Computed values

We ran HSE06 hybrid DFT on Na3Ce2PuS6 [C2/m] and found that its computed smallest direct band-gap energy Eg,dir is 2.81 eV.